Simulation summary

ordered ZnS0.25Te0.75 (space group #1), neutral tellurium vacancy (V_Te) (site 1 of 3), 32-atom cell, from the pure elements / DFT-HSE06 / defect formation energy: 3.13 eV
AgAlSiTe4 (space group #82), neutral tellurium self-interstitial (Te_i), 35-atom cell, from the pure elements / mBEEF (remark: doubtful: it includes the strain energy of another functional's geometry) / defect formation energy: 2.20 eV
ordered Ga0.25Al0.75Sb (space group #121), neutral antimony vacancy (V_Sb), 32-atom cell, from the pure elements / DFT-HSE06 (remark: doubtful: it includes the strain energy of another functional's geometry) / defect formation energy: 3.81 eV
Pb2Cd2SSe3 (space group P1), neutral Cd vacancy (next to 2 S and 2 Se), 32-atom cell, from the pure elements / DFT-HSE06 / defect formation energy: 3.23 eV